Simulation summary

Q: What does r2SCAN+rVV10 give for a shorted capacitor of wurtzite Al0.67Sc0.33N (0001) on Mo(110) and under Ti-ended TiN(111) (8 cation planes thick, ordered alloy with zigzag chains of the rarer cation, bcc Mo and rock-salt TiN strained to fit the film, abrupt single-domain model) (remark: not checked against measurements)?
A: The lower principal strain of the bottom electrode to fit the film (positive if tensile) is -4.3 %, the higher principal strain of the bottom electrode to fit the film (positive if tensile) is 3.6 %, the lower principal strain of the top electrode to fit the film (positive if tensile) is -5.6 % and the higher principal strain of the top electrode to fit the film (positive if tensile) is -5.1 %.

Q: What does r2SCAN+rVV10 give for tetragonal BaTiO$_3$ (001) (space group P4mm) grown on SrO-terminated SrRuO$_3$(001) and capped by SrO-terminated SrVO$_3$(001), in short circuit (17 cation planes thick, ending in TiO2, cubic perovskite SrRuO3 and cubic perovskite SrVO3 strained to fit the film, abrupt single-domain model) (remark: not checked against measurements)?
A: The lower principal strain of the bottom electrode to fit the film (positive if tensile) is 1.2 %, the higher principal strain of the bottom electrode to fit the film (positive if tensile) is 1.2 %, the lower principal strain of the top electrode to fit the film (positive if tensile) is 3.8 % and the higher principal strain of the top electrode to fit the film (positive if tensile) is 3.8 %.

Q: What does r2SCAN+rVV10 give for a shorted capacitor of tetragonal (P4mm) BaTiO3 (001) on SrO-ended SrRuO3(001) and under TiN(001) (17 cation planes thick, ending in TiO2, cubic perovskite SrRuO3 and rock-salt TiN strained to fit the film, abrupt single-domain model) (remark: not checked against measurements)?
A: The lower principal strain of the bottom electrode to fit the film (positive if tensile) is 1.2 %, the higher principal strain of the bottom electrode to fit the film (positive if tensile) is 1.2 %, the lower principal strain of the top electrode to fit the film (positive if tensile) is -6.1 % and the higher principal strain of the top electrode to fit the film (positive if tensile) is -6.1 %.